Computed values

Cu7Ni in I4/mmm; GGA-PBEsol; N(E) within ~0.2 eV of EF 0.390 states/eV per atom; G_VRH 64.68 GPa; Hill Young's modulus EH 172.9 GPa; elastic stiffness coefficient c11 223.9 GPa; elastic stiffness coefficient c12 147.2 GPa; elastic stiffness coefficient c13 156.7 GPa
CuFeTi3 in Fmmm; LDA; N(E) within ~0.2 eV of EF 1.114 states/eV per atom
Cr2ZnN in P63/mmc; optB88-vdW; N(E) within ~0.2 eV of EF 0.714 states/eV per atom; G_VRH 87.29 GPa; Hill Young's modulus EH 224.0 GPa; elastic stiffness coefficient c11 261.5 GPa; elastic stiffness coefficient c12 68.18 GPa; elastic stiffness coefficient c13 158.2 GPa
In3Pd4Y2 in P-3m1; r2SCAN+rVV10; N(E) within ~0.2 eV of EF 0.417 states/eV per atom
Ni3Li in I4/mmm; vdW-DF; N(E) within ~0.2 eV of EF 1.045 states/eV per atom; degree of spin polarisation around EF -39.37 %; max. atomic spin moment ms 0.443 μ_B
Mo2Te6W in C2/m; r²SCAN (remark: doubtful: the average over energy may be far from the value at the Fermi level itself, and can even change the other way); N(E) within ~0.2 eV of EF 0.551 states/eV per atom
AlAsGa3Sb3 in P3m1, -2% (0001) biaxial strain; r²SCAN; N(E) within ~0.2 eV of EF 0.019 states/eV per atom; E(ε) − E(0) 9.870 meV per atom; ⟨σ∥⟩ (tension positive) -2.891 GPa
1T-S2Ta, +2% [11-20] uniaxial strain; LDA; N(E) within ~0.2 eV of EF 0.548 states/eV per atom; ⟨vF⟩ 4.980 10⁵ m/s
Ni3Fe in I4/mmm, on the lattice of Ni3Sn; LDA; N(E) within ~0.2 eV of EF 1.182 states/eV per atom; ⟨vF⟩ 2.190 10⁵ m/s; degree of spin polarisation around EF -68.28 %; max. atomic spin moment ms 2.867 μ_B; vs expt.: unstrained Fe0.25Ni0.75 (Pm-3m): ordered moment = 3.1 μB (single crystal, for Fe, 300 K, atomically ordered, neutron scattering)
Cr4Hf2MoTa in Pmmm, fixed TaNb2Cr4Mo cell; HSE; N(E) within ~0.2 eV of EF 0.796 states/eV per atom
CHf4N3 in Cmmm; MS0; N(E) within ~0.2 eV of EF 0.254 states/eV per atom
Ni2Ru3 in Immm; HSE; N(E) within ~0.2 eV of EF 0.936 states/eV per atom
Al2IrMn2PtRh2 in P-4m2; WC; N(E) within ~0.2 eV of EF 0.297 states/eV per atom; degree of spin polarisation around EF 47.20 %; max. atomic spin moment ms 3.560 μ_B
Hf3InO in Cmcm; EV93; N(E) within ~0.2 eV of EF 0.446 states/eV per atom
Hf3Mn2Pd in P4/mmm, -1% (110) biaxial strain; GGA-PBEsol; N(E) within ~0.2 eV of EF 0.545 states/eV per atom; E(ε) − E(0) 2.843 meV per atom; ⟨σ∥⟩ (tension positive) -2.752 GPa
ζ-Ta4C3 in R-3m; r²SCAN; N(E) within ~0.2 eV of EF 0.221 states/eV per atom; G_VRH 185.7 GPa; Hill Young's modulus EH 462.1 GPa; elastic stiffness coefficient c11 575.3 GPa; elastic stiffness coefficient c12 164.8 GPa; elastic stiffness coefficient c13 171.0 GPa
GaNi6Ti in P4/mmm, applied [100]–[001] shear of +1.8%; HLE17; N(E) within ~0.2 eV of EF 0.568 states/eV per atom
LaAuAl in P-6m2; HSE; N(E) within ~0.2 eV of EF 0.678 states/eV per atom; ⟨vF⟩ 3.903 10⁵ m/s
CuNi3Rh3 in Cm, fixed Co3Ni3Cu cell; GGA-PBEsol; N(E) within ~0.2 eV of EF 1.525 states/eV per atom
AgCuInNi in Pmm2, fixed CuAuAgIn cell; LDA; N(E) within ~0.2 eV of EF 0.510 states/eV per atom
BaMnP2V in I-4m2, -0.75% (001) biaxial strain; GGA-PBEsol (remark: doubtful); N(E) within ~0.2 eV of EF 0.597 states/eV per atom; degree of spin polarisation around EF -28.89 %; max. atomic spin moment ms 1.920 μ_B; E(ε) − E(0) 0.645 meV per atom; ⟨σ∥⟩ (tension positive) -0.625 GPa
AsGa2In2Sb3 in P4mm; AM05; N(E) within ~0.2 eV of EF 0.578 states/eV per atom
Mo5V3 in Cmmm; GGA-PBEsol; N(E) within ~0.2 eV of EF 0.530 states/eV per atom
CoLa2MgO6 in R-3; GGA-PBEsol; N(E) within ~0.2 eV of EF 0.554 states/eV per atom; degree of spin polarisation around EF -99.92 %; max. atomic spin moment ms 0.732 μ_B